{"compound": "Ni₃Ag₂CuO₆", "space_group": "No. 12", "method": "CHGNet 0.3.0 (machine-learned potential)", "highest Gamma-point phonon wavenumber of the calculated cell [cm-1]": 496.7, "ΔE_mix vs. R3̄m CuNiO₂ and R3̄m AgNiO₂ [meV per atom]": 5.295}
{"compound": "CaSrSO", "space_group": "No. 109", "method": "MACE-MPA-0 (machine-learned potential)", "highest Gamma-point phonon wavenumber of the calculated cell [cm-1]": 363.0}
{"compound": "Cu₂Pd₇Ni", "space_group": "No. 38", "method": "r²SCAN", "remark": "doubtful: a reported test of magnetic order or of stability may not show what is said of it", "highest Gamma-point phonon wavenumber of the calculated cell [cm-1]": 232.3}
{"compound": "Zr5Ni3", "space_group": "P-4m2", "method": "EAM (force field)", "highest Gamma-point phonon wavenumber of the calculated cell [cm-1]": 351.1}
{"compound": "GaAlTl₂Se₄", "space_group": "No. 121", "method": "MACE-MPA-0 (machine-learned potential)", "highest Gamma-point phonon wavenumber of the calculated cell [cm-1]": 332.2}
{"compound": "Sr3Sn2GeF18", "space_group": "Immm", "method": "SevenNet-0 (machine-learned potential)", "highest Gamma-point phonon wavenumber of the calculated cell [cm-1]": 614.0, "ΔE_mix vs. Fm3̄m SrSnF₆ and Fm3̄m SrGeF₆ [meV per atom]": 2.327}
{"compound": "SnTi₂S₆", "space_group": "No. 162", "method": "r2SCAN+D3(BJ)", "highest Gamma-point phonon wavenumber of the calculated cell [cm-1]": 371.7, "ΔE_mix vs. P3̄m1 SnS₂ and P3̄m1 TiS₂ [meV per atom]": 70.52}
{"compound": "Ga₂CaP₂O₇", "space_group": "No. 155", "method": "MACE-MPA-0 (machine-learned potential)", "highest Gamma-point phonon wavenumber of the calculated cell [cm-1]": 941.5}
{"compound": "Zr₂O₂TeS", "space_group": "No. 74", "method": "MACE-MPA-0+D3(BJ) (machine-learned potential)", "highest Gamma-point phonon wavenumber of the calculated cell [cm-1]": 610.6}
{"compound": "BiSbV2O8", "space_group": "I-4", "method": "PET-MAD-S 1.6 (machine-learned potential)", "highest Gamma-point phonon wavenumber of the calculated cell [cm-1]": 772.6}
{"compound": "BaSrTi2Sn4O12", "space_group": "I4mm", "method": "MACE-MPA-0 (machine-learned potential)", "remark": "doubtful: it relaxed to a cell whose proportions differ from the given one's by over 8%", "highest Gamma-point phonon wavenumber of the calculated cell [cm-1]": 770.9, "ΔE_mix vs. P4mm BaTiSn₂O₆ and P4mm SrTiSn₂O₆ [meV per atom]": 1.552}
{"compound": "Sc₄SiGe₃O₁₄", "space_group": "No. 1", "method": "SevenNet-0 (machine-learned potential)", "highest Gamma-point phonon wavenumber of the calculated cell [cm-1]": 1075, "ΔE_mix vs. P21/c Sc₂Si₂O₇ and P21/c Sc₂Ge₂O₇ [meV per atom]": 2.939}